Simulation summary

Task: estimate the r2SCAN meta-GGA result for ZrIr2Zn (No. 225).
Answer: K_0 221 GPa

Task: estimate the HSE06 hybrid DFT result for VSb2I2 (No. 166).
Answer: calculated direct band gap 1.91 eV

Q: What does r2SCAN+rVV10 give for the (11-24) facet of B8 magnesium telluride?
A: The γ_surf is 0.5 J m-2.

Task: estimate the r2SCAN+rVV10 result for Li2Cr2O7 (P-3).
Answer: modulus of elasticity in shear 25 GPa and E-modulus 66 GPa